Task: estimate the r²SCAN result for AlNiLa3O7 (space group P63).
Answer: density 6.16 g/cm³, energy above competing phases 28 meV/atom and cohesive energy 6.54 eV/atom

Task: estimate the r²SCAN result for TcGa6InSi8O28 (space group P1).
Answer: density 4.46 g/cm³ and cohesive energy 5.73 eV/atom

Task: estimate the vdW-DF-cx result for WMoTe4 (space group Pnma).
Answer: density 8.85 g/cm³ and energy above competing phases 10 meV/atom

Task: estimate the r²SCAN result for Mo2CsO6 (space group Cmmm).
Answer: density 5.16 g/cm³, energy above competing phases 34 meV/atom, cohesive energy 5.39 eV/atom and states at Fermi level 0.15 per eV per atom